Simulation summary

rhombohedral francium rubidium silver antimonide (FrRb$_2$Ag$_3$Sb$_2$) in R-3m, No. 166; HSE06; calculated widest gap near the Fermi level 1.697 eV; calculated gap between filled and empty levels 1.697 eV
CrAlF6 in R-3, (11-20) surface, 12.4 Å film; r2SCAN+rVV10; calculated band gap 2.2 eV
chalcopyrite copper gallium disulfide, Zr$_{\mathrm{Cu}}$, 1 out of 8; LDA (remark: doubtful: the moment doesn't fit the electron count, so bands are partly filled on this k-mesh); net spin moment of the cell 1.564 μB; largest spin moment on one atom 0.511 μB
TaW2MoN4 in P-6m2; r2SCAN; lattice constant a 2.859 Å; lattice constant c 11.55 Å
rhombohedral titanium niobium nitride (Ti$_3$NbN) in R-3m, No. 166, vanadium substitutional on Nb, 1 out of 7; r2SCAN+SOC; density of states within about 0.4 eV of the Fermi level 0.630 states/eV per atom
orthorhombic calcium magnesium sulfide (CaMg$_2$S$_3$) in Immm, No. 71; HISS; calculated band gap 4.6 eV
rhombohedral BaPdNiZn intermetallic in R3m, No. 160, (11-20) surface plane, t$_{film}$ = 8.6 Å; PBEsol; density of states within about 0.2 eV of the Fermi level 0.553 states/eV per atom
triclinic Pd$_2$Co$_3$NiSn$_8$ intermetallic in P1, No. 1; r2SCAN; density of states within about 0.4 eV of the Fermi level 0.564 states/eV per atom; energy of mixing from PdNi2Sn4 and PdCo2Sn4 in the C2/m structure -1.860 meV/atom
monoclinic TeSe$_2$ in C2/m, No. 12, 2D sheet, 4 ML; LDA; electron affinity 4.5 eV
orthorhombic LaTiO3 in Pnma, Ru substituting for Ti, 1 in 8; HSE06 (remark: doubtful: the cell isn't fully relaxed); density of states within about 0.4 eV of the Fermi level 0.002 states/eV per atom; net spin moment of the cell 4 μB; largest spin moment on one atom 0.724 μB
pyrochlore lanthanum zirconate, P$_{\mathrm{O}}$ (next to 4 La), 1 out of 28; r2SCAN; lattice constant a 10.98 Å; mean distance from the doped site to its 4 nearest neighbours 2.670 Å; change in volume per atom 4.697 %
Sc3RuCoAl4 in P-6; PBEsol; formation energy -0.5 eV/atom
triclinic zirconium titanium vanadium sulfide (ZrTi$_2$VS$_8$) in P-1, No. 2; LDA; density of states within about 0.4 eV of the Fermi level 0.406 states/eV per atom; spin polarisation near the Fermi level 53.33 %; largest spin moment on one atom 1.137 μB
TiRhPdGa in I-4m2, Sn substituting for Ga, 1 in 8; PBEsol; substitution energy 0.6 eV
Au4Al3 in I4/mmm, (110) surface, 9.8 Å film; PBEsol; density of states within about 0.2 eV of the Fermi level 0.320 states/eV per atom
orthorhombic tungsten diarsenide (WAs$_2$) in Cmc2$_1$, No. 36, (010) surface plane, t$_{film}$ = 11.7 Å; MS-B86bl (remark: doubtful: it includes the strain energy of another functional's geometry); surface energy 1.0 J/m2
CrAsO4 in Pnma, Pb substituting for Cr, 1 in 8; r2SCAN; calculated widest gap near the Fermi level 0.626 eV; calculated gap between filled and empty levels 0.550 eV
monoclinic Zn$_2$Cd$_4$STe$_5$ in Cm, No. 8, Sb$_{\mathrm{Te}}$ (site 1 of 5), 1 out of 15; HSE06; calculated widest gap near the Fermi level 1.057 eV; calculated gap between filled and empty levels 0.000 eV
hexagonal ZrAgAl intermetallic in P6$_3$/mmc, No. 194, Hg$_{\mathrm{Al}}$, 1 out of 12; SCAN+rVV10 (remark: doubtful: it includes the strain energy of another functional's geometry); substitution energy 0.5 eV
Zr5GaSn3 in P63/mcm, As substituting for Sn, 1 in 12; r2SCAN; density of states within about 0.4 eV of the Fermi level 0.575 states/eV per atom
CaZnIn4, (110) film, about 13 Å thick (on the ordered crystal's own axes), with Sr for the outermost Ca; HSE06; calculated band gap 0.0 eV
hexagonal BiHf$_4$AsP$_2$ in P-6m2, No. 187, (11-20) surface plane, t$_{film}$ = 5.6 Å; r2SCAN; density of states within about 0.2 eV of the Fermi level 0.331 states/eV per atom
Ru3Ir2Co in P-3m1; HSE06; density of states within about 0.2 eV of the Fermi level 0.625 states/eV per atom; spin polarisation near the Fermi level 9.78 %; largest spin moment on one atom 2.215 μB
monoclinic Al$_3$BAsP$_3$ in Cm, No. 8; PBEsol; volume 19 Å³/atom